Computed values

YZr2Sn (P4/mmm); r2SCAN meta-GGA; maximum on-site magnetic moment: 0.42 μB; saturation magnetization: 0.00 T; abs((N_↑ − N_↓)/(N_↑ + N_↓)) at E<sub>F</sub>: 0.00 %; E(lowest non-FM order) − E(FM): -9 meV per magnetic atom